{"formula": "Li2ZnSiS2Se2", "sg": "C2", "xc": "GGA-PBEsol", "electron effective mass [m0]": 0.23}